BaRaPd2O6 (P3m1) by r2SCAN → static relative permittivity 15.2
Ga4AlN5 (I-4, #82) by PBEsol → static relative permittivity 10.0
CsScCdF6 (P312, #149) by r2SCAN → static relative permittivity 5.8
Rb2K2SeS (Pmn2_1, #31) by PBEsol → static relative permittivity 8.9